First-principles data

α-cristobalite SiO2(101) with a single-silanol density of 4.9 nm⁻², band of the O-H stretch of OH bonded to Si (2 modes per cell) at the reacting site after the step Hf-O-H* + HfCl4 → Hf-O-HfCl3* + HCl (earlier: HfCl4 binds at O-H and loses Cl as HCl, then H2O replaces the grafted group's Cl with OH, releasing HCl (three times)), supercell cross-section 1.6 nm²; PBEsol (remark: not checked against measurements; the product may have lower forms; rough, from few k-points); infrared intensity (per cell, summed over both in-plane directions): 590 km/mol